- hexagonal N₅Nb₄ in P6₃/mmc, No. 194, spin polarisation off: DFT-r2SCAN mass density 7.71 g cm⁻³, cohesive energy 6.60 eV per atom, N(EF) 0.426 per eV per atom
- monoclinic SSe₂Ta in P2₁/m, No. 11: DFT-r2SCAN net magnetization 0.00 μ_B/atom
- cubic nickel dichromate in Pa3̄, No. 205: r²SCAN+U theoretical VBM–CBM gap 2.46 eV
- tetragonal HfSiZn in I4/mmm, No. 139: DFT (LDA) net magnetization 0.00 μ_B/atom
- trigonal ordered Ba₀.₁Ca₀.₉Ir₂ in P3̄m1, No. 164: DFT-r2SCAN V/N 17.9 Å3/atom
- tetragonal Ba₄O₆Ti in I4/mmm, No. 139: DFT-r2SCAN net magnetization 0.00 μ_B/atom
- (110) orthorhombic ordered CuGa₀.₅Al₀.₅Te₂ surface in Pmn2₁, No. 31: DFT-r2SCAN γ_surf 0.31 J m⁻²
- RbIn9As8Te2 in I-4m2: r²SCAN+rVV10 heat of formation -0.46 eV per atom
- trigonal B₈Ba₂₄InO₂₄Sb₇ in P3̄m1, No. 164: DFT-r2SCAN elastic shear modulus 26 GPa, Young's modulus E 66 GPa
- cadmium telluride: r²SCAN+rVV10 electron density-of-states effective mass 0.09 m0, m*_DOS,h 1.68 m0, smallest vertical gap to the next band up among states near the conduction band edge 3.71 eV, lightest principal electron mass 0.10 m0, effective electron mass mn* in the direction of largest mass 0.10 m0, energy separation between the CBM and the opposite-spin conduction band edge 0.00 eV; vs experimental value: electron mass = 0.11 m_e (density-of-states)
- monoclinic Ge₇HgIn₁₆S₃₂ in C2/m, No. 12: r²SCANh V/N 22.7 Å3/atom
- Mg3CdO4 in Cmmm: DFT-r2SCAN heat of formation -2.47 eV per atom